Calculated properties

## gaseous SiH3(dmae), name: (2-dimethylaminoethoxy)silane
binary-encounter-Bethe (BEB) theory on G0W0 levels//ωB97X-D3(BJ) results
remark: not checked against measurements
total electron-impact ionization cross section at 10 eV: 0.127 Å²
total electron-impact ionization cross section at 12 eV: 0.648 Å²
total electron-impact ionization cross section at 15 eV: 2.44 Å²
total electron-impact ionization cross section at 20 eV: 6.75 Å²
total electron-impact ionization cross section at 30 eV: 13.3 Å²
total electron-impact ionization cross section at 50 eV: 18.6 Å²

## gaseous WBr5, name: tungsten pentabromide
binary-encounter-Bethe (BEB) theory on G0W0 levels//ωB97X-D3(BJ) results
remark: not checked against measurements
total electron-impact ionization cross section at 10 eV: 0.164 Å²
total electron-impact ionization cross section at 12 eV: 1.81 Å²
total electron-impact ionization cross section at 15 eV: 6.38 Å²
total electron-impact ionization cross section at 20 eV: 13.4 Å²
total electron-impact ionization cross section at 30 eV: 21.4 Å²
total electron-impact ionization cross section at 50 eV: 26.5 Å²

## gaseous SiCl2(AsH3), name: (arsine)dichlorosilicon
binary-encounter-Bethe (BEB) theory on G0W0 levels//ωB97X-D3(BJ) results
remark: not checked against measurements
total electron-impact ionization cross section at 10 eV: 0.321 Å²
total electron-impact ionization cross section at 12 eV: 1.13 Å²
total electron-impact ionization cross section at 15 eV: 3.49 Å²
total electron-impact ionization cross section at 20 eV: 7.67 Å²
total electron-impact ionization cross section at 30 eV: 12.8 Å²
total electron-impact ionization cross section at 50 eV: 16.1 Å²

## gaseous RuH(CO)2, name: dicarbonylhydridoruthenium
binary-encounter-Bethe (BEB) theory on G0W0 levels//ωB97X-D3(BJ) results
remark: not checked against measurements
total electron-impact ionization cross section at 10 eV: 0.575 Å²
total electron-impact ionization cross section at 12 eV: 1.48 Å²
total electron-impact ionization cross section at 15 eV: 2.90 Å²
total electron-impact ionization cross section at 20 eV: 5.52 Å²
total electron-impact ionization cross section at 30 eV: 9.36 Å²
total electron-impact ionization cross section at 50 eV: 12.5 Å²

## gaseous In(OH), name: hydroxoindium
binary-encounter-Bethe (BEB) theory on G0W0 levels//ωB97X-D3(BJ) results
remark: not checked against measurements
total electron-impact ionization cross section at 10 eV: 0.135 Å²
total electron-impact ionization cross section at 12 eV: 0.621 Å²
total electron-impact ionization cross section at 15 eV: 1.51 Å²
total electron-impact ionization cross section at 20 eV: 2.81 Å²
total electron-impact ionization cross section at 30 eV: 4.54 Å²
total electron-impact ionization cross section at 50 eV: 6.24 Å²

## gaseous InMe2(OCH2CF3), name: dimethyl(2,2,2-trifluoroethoxo)indium
binary-encounter-Bethe (BEB) theory on G0W0 levels//ωB97X-D3(BJ) results
remark: not checked against measurements
total electron-impact ionization cross section at 10 eV: 0.0250 Å²
total electron-impact ionization cross section at 12 eV: 0.574 Å²
total electron-impact ionization cross section at 15 eV: 1.83 Å²
total electron-impact ionization cross section at 20 eV: 5.39 Å²
total electron-impact ionization cross section at 30 eV: 11.4 Å²
total electron-impact ionization cross section at 50 eV: 17.4 Å²

## gaseous WClBr4, name: tetrabromochlorotungsten
binary-encounter-Bethe (BEB) theory on Hartree-Fock orbitals with an ωB97M-V threshold results
remark: not checked against measurements; its ionization threshold is unsure
total electron-impact ionization cross section at 10 eV: 0.122 Å²
total electron-impact ionization cross section at 12 eV: 0.785 Å²
total electron-impact ionization cross section at 15 eV: 3.58 Å²

## gaseous SbCl3(SMe2), name: trichloro(dimethyl sulfide)antimony
binary-encounter-Bethe (BEB) theory on Hartree-Fock orbitals with an ωB97M-V threshold results
remark: not checked against measurements
total electron-impact ionization cross section at 10 eV: 0.217 Å²
total electron-impact ionization cross section at 12 eV: 0.802 Å²
total electron-impact ionization cross section at 15 eV: 3.33 Å²
total electron-impact ionization cross section at 20 eV: 8.71 Å²
total electron-impact ionization cross section at 30 eV: 16.0 Å²
total electron-impact ionization cross section at 50 eV: 21.7 Å²

## gaseous Bi(OtBu)3, name: tris(tert-butoxo)bismuth
binary-encounter-Bethe (BEB) theory on G0W0 levels//ωB97X-D3(BJ) results
remark: not checked against measurements
total electron-impact ionization cross section at 10 eV: 0.217 Å²
total electron-impact ionization cross section at 12 eV: 1.41 Å²
total electron-impact ionization cross section at 15 eV: 5.86 Å²
total electron-impact ionization cross section at 20 eV: 16.2 Å²
total electron-impact ionization cross section at 30 eV: 31.0 Å²
total electron-impact ionization cross section at 50 eV: 43.1 Å²

## gaseous Ti(NMe2)3(O2CH), name: tris(dimethylamido)(formato)titanium
binary-encounter-Bethe (BEB) theory on G0W0 levels//ωB97X-D3(BJ) results
remark: not checked against measurements
total electron-impact ionization cross section at 10 eV: 0.806 Å²
total electron-impact ionization cross section at 12 eV: 2.11 Å²
total electron-impact ionization cross section at 15 eV: 5.34 Å²
total electron-impact ionization cross section at 20 eV: 12.9 Å²
total electron-impact ionization cross section at 30 eV: 24.0 Å²
total electron-impact ionization cross section at 50 eV: 33.4 Å²

## gaseous SiH(vinyl), name: hydrido(vinyl)silicon
binary-encounter-Bethe (BEB) theory on G0W0 levels//ωB97X-D3(BJ) results
remark: not checked against measurements
total electron-impact ionization cross section at 10 eV: 0.318 Å²
total electron-impact ionization cross section at 12 eV: 1.04 Å²
total electron-impact ionization cross section at 15 eV: 2.43 Å²
total electron-impact ionization cross section at 20 eV: 4.66 Å²
total electron-impact ionization cross section at 30 eV: 7.58 Å²
total electron-impact ionization cross section at 50 eV: 9.46 Å²

## gaseous Bi(OMe)3, name: trimethoxobismuth
binary-encounter-Bethe (BEB) theory on G0W0 levels//ωB97X-D3(BJ) results
remark: not checked against measurements
total electron-impact ionization cross section at 10 eV: 0.00243 Å²
total electron-impact ionization cross section at 12 eV: 0.829 Å²
total electron-impact ionization cross section at 15 eV: 2.59 Å²
total electron-impact ionization cross section at 20 eV: 6.69 Å²
total electron-impact ionization cross section at 30 eV: 12.7 Å²
total electron-impact ionization cross section at 50 eV: 17.9 Å²

## gaseous CHCl=CHCl, name: (Z)-1,2-dichloroethylene
binary-encounter-Bethe (BEB) theory on G0W0 levels//ωB97X-D3(BJ) results
remark: not checked against measurements
total electron-impact ionization cross section at 10 eV: 0.0194 Å²
total electron-impact ionization cross section at 12 eV: 0.330 Å²
total electron-impact ionization cross section at 15 eV: 1.61 Å²
total electron-impact ionization cross section at 20 eV: 4.19 Å²
total electron-impact ionization cross section at 30 eV: 7.89 Å²
total electron-impact ionization cross section at 50 eV: 10.9 Å²

## gaseous AlH(OH), name: hydrido(hydroxo)aluminium
binary-encounter-Bethe (BEB) theory on G0W0 levels//ωB97X-D3(BJ) results
remark: not checked against measurements
total electron-impact ionization cross section at 10 eV: 0.302 Å²
total electron-impact ionization cross section at 12 eV: 0.602 Å²
total electron-impact ionization cross section at 15 eV: 1.43 Å²
total electron-impact ionization cross section at 20 eV: 2.77 Å²
total electron-impact ionization cross section at 30 eV: 4.42 Å²
total electron-impact ionization cross section at 50 eV: 5.58 Å²

## gaseous BH(OH), name: hydrido(hydroxo)boron
binary-encounter-Bethe (BEB) theory on G0W0 levels//ωB97X-D3(BJ) results
remark: not checked against measurements
total electron-impact ionization cross section at 10 eV: 0.158 Å²
total electron-impact ionization cross section at 12 eV: 0.364 Å²
total electron-impact ionization cross section at 15 eV: 0.662 Å²
total electron-impact ionization cross section at 20 eV: 1.56 Å²
total electron-impact ionization cross section at 30 eV: 2.92 Å²
total electron-impact ionization cross section at 50 eV: 4.05 Å²

## gaseous GeCl3(Me-amd), name: trichloro(N,N'-dimethylacetamidinato)germane
binary-encounter-Bethe (BEB) theory on G0W0 levels//ωB97X-D3(BJ) results
remark: not checked against measurements
total electron-impact ionization cross section at 10 eV: 0.108 Å²
total electron-impact ionization cross section at 12 eV: 1.01 Å²
total electron-impact ionization cross section at 15 eV: 4.25 Å²
total electron-impact ionization cross section at 20 eV: 10.8 Å²
total electron-impact ionization cross section at 30 eV: 20.0 Å²
total electron-impact ionization cross section at 50 eV: 27.4 Å²

## gaseous PH2(NiPr2), name: (diisopropylamino)phosphine
binary-encounter-Bethe (BEB) theory on Hartree-Fock orbitals with an ωB97M-V threshold results
remark: not checked against measurements
total electron-impact ionization cross section at 10 eV: 0.400 Å²
total electron-impact ionization cross section at 12 eV: 1.14 Å²
total electron-impact ionization cross section at 15 eV: 2.90 Å²
total electron-impact ionization cross section at 20 eV: 7.69 Å²
total electron-impact ionization cross section at 30 eV: 14.9 Å²
total electron-impact ionization cross section at 50 eV: 20.9 Å²

## gaseous SnH2Me, name: dihydrido(methyl)tin
binary-encounter-Bethe (BEB) theory on G0W0 levels//ωB97X-D3(BJ) results
remark: not checked against measurements
total electron-impact ionization cross section at 10 eV: 0.353 Å²
total electron-impact ionization cross section at 12 eV: 0.920 Å²
total electron-impact ionization cross section at 15 eV: 2.19 Å²
total electron-impact ionization cross section at 20 eV: 4.45 Å²
total electron-impact ionization cross section at 30 eV: 7.13 Å²
total electron-impact ionization cross section at 50 eV: 8.66 Å²

## gaseous SnMe3(acac), name: (acetylacetonato)trimethyltin
binary-encounter-Bethe (BEB) theory on G0W0 levels//ωB97X-D3(BJ) results
remark: not checked against measurements
total electron-impact ionization cross section at 10 eV: 0.347 Å²
total electron-impact ionization cross section at 12 eV: 1.46 Å²
total electron-impact ionization cross section at 15 eV: 4.24 Å²
total electron-impact ionization cross section at 20 eV: 11.0 Å²
total electron-impact ionization cross section at 30 eV: 20.7 Å²
total electron-impact ionization cross section at 50 eV: 28.4 Å²

## gaseous PI, name: phosphorus monoiodide
binary-encounter-Bethe (BEB) theory on G0W0 levels//ωB97X-D3(BJ) results
remark: not checked against measurements
total electron-impact ionization cross section at 10 eV: 0.259 Å²
total electron-impact ionization cross section at 12 eV: 1.12 Å²
total electron-impact ionization cross section at 15 eV: 3.06 Å²
total electron-impact ionization cross section at 20 eV: 5.49 Å²
total electron-impact ionization cross section at 30 eV: 8.22 Å²
total electron-impact ionization cross section at 50 eV: 9.57 Å²

## gaseous GeMe(vinyl), name: methyl(vinyl)germanium
binary-encounter-Bethe (BEB) theory on G0W0 levels//ωB97X-D3(BJ) results
remark: not checked against measurements
total electron-impact ionization cross section at 10 eV: 0.423 Å²
total electron-impact ionization cross section at 12 eV: 1.34 Å²
total electron-impact ionization cross section at 15 eV: 2.91 Å²
total electron-impact ionization cross section at 20 eV: 5.88 Å²
total electron-impact ionization cross section at 30 eV: 9.80 Å²
total electron-impact ionization cross section at 50 eV: 12.5 Å²

## gaseous CrS3, name: chromium trisulfide
binary-encounter-Bethe (BEB) theory on G0W0 levels//ωB97X-D3(BJ) results
remark: not checked against measurements; spin-contaminated
total electron-impact ionization cross section at 10 eV: 0.0462 Å²
total electron-impact ionization cross section at 12 eV: 1.03 Å²
total electron-impact ionization cross section at 15 eV: 3.62 Å²
total electron-impact ionization cross section at 20 eV: 7.04 Å²
total electron-impact ionization cross section at 30 eV: 11.4 Å²
total electron-impact ionization cross section at 50 eV: 14.5 Å²

## gaseous BMe3(PMe3), name: trimethyl(trimethylphosphine)boron
binary-encounter-Bethe (BEB) theory on Hartree-Fock orbitals with an ωB97M-V threshold results
remark: not checked against measurements
total electron-impact ionization cross section at 10 eV: 0.190 Å²
total electron-impact ionization cross section at 12 eV: 0.932 Å²
total electron-impact ionization cross section at 15 eV: 2.86 Å²
total electron-impact ionization cross section at 20 eV: 8.13 Å²
total electron-impact ionization cross section at 30 eV: 15.9 Å²
total electron-impact ionization cross section at 50 eV: 22.1 Å²

## gaseous GeI4, name: germanium tetraiodide
binary-encounter-Bethe (BEB) theory on G0W0 levels//ωB97X-D3(BJ) results
remark: not checked against measurements
total electron-impact ionization cross section at 10 eV: 0.153 Å²
total electron-impact ionization cross section at 12 eV: 2.96 Å²
total electron-impact ionization cross section at 15 eV: 8.13 Å²
total electron-impact ionization cross section at 20 eV: 14.7 Å²
total electron-impact ionization cross section at 30 eV: 22.0 Å²
total electron-impact ionization cross section at 50 eV: 25.5 Å²

## gaseous SiCl(OMe), name: chloro(methoxo)silicon
binary-encounter-Bethe (BEB) theory on G0W0 levels//ωB97X-D3(BJ) results
remark: not checked against measurements
total electron-impact ionization cross section at 10 eV: 0.0216 Å²
total electron-impact ionization cross section at 12 eV: 0.413 Å²
total electron-impact ionization cross section at 15 eV: 1.77 Å²
total electron-impact ionization cross section at 20 eV: 4.34 Å²
total electron-impact ionization cross section at 30 eV: 7.93 Å²
total electron-impact ionization cross section at 50 eV: 10.8 Å²

## gaseous MoH2, name: molybdenum dihydride
binary-encounter-Bethe (BEB) theory on G0W0 levels//ωB97X-D3(BJ) results
remark: not checked against measurements
total electron-impact ionization cross section at 10 eV: 0.393 Å²
total electron-impact ionization cross section at 12 eV: 1.32 Å²
total electron-impact ionization cross section at 15 eV: 2.85 Å²
total electron-impact ionization cross section at 20 eV: 4.71 Å²
total electron-impact ionization cross section at 30 eV: 6.62 Å²
total electron-impact ionization cross section at 50 eV: 7.67 Å²

## gaseous MoCl4(NEtMe), name: tetrachloro(ethylmethylamido)molybdenum
binary-encounter-Bethe (BEB) theory on G0W0 levels//ωB97X-D3(BJ) results
remark: not checked against measurements
total electron-impact ionization cross section at 10 eV: 0.0915 Å²
total electron-impact ionization cross section at 12 eV: 1.21 Å²
total electron-impact ionization cross section at 15 eV: 4.94 Å²
total electron-impact ionization cross section at 20 eV: 12.0 Å²
total electron-impact ionization cross section at 30 eV: 21.5 Å²
total electron-impact ionization cross section at 50 eV: 28.9 Å²

## gaseous SeCl, name: selenium monochloride
binary-encounter-Bethe (BEB) theory on G0W0 levels//ωB97X-D3(BJ) results
remark: not checked against measurements
total electron-impact ionization cross section at 10 eV: 0.112 Å²
total electron-impact ionization cross section at 12 eV: 0.631 Å²
total electron-impact ionization cross section at 15 eV: 1.75 Å²
total electron-impact ionization cross section at 20 eV: 3.71 Å²
total electron-impact ionization cross section at 30 eV: 6.11 Å²
total electron-impact ionization cross section at 50 eV: 7.71 Å²

## gaseous GeMe3I, name: iodotrimethylgermane
binary-encounter-Bethe (BEB) theory on G0W0 levels//ωB97X-D3(BJ) results
remark: not checked against measurements
total electron-impact ionization cross section at 10 eV: 0.302 Å²
total electron-impact ionization cross section at 12 eV: 1.61 Å²
total electron-impact ionization cross section at 15 eV: 4.09 Å²
total electron-impact ionization cross section at 20 eV: 8.77 Å²
total electron-impact ionization cross section at 30 eV: 14.8 Å²
total electron-impact ionization cross section at 50 eV: 18.7 Å²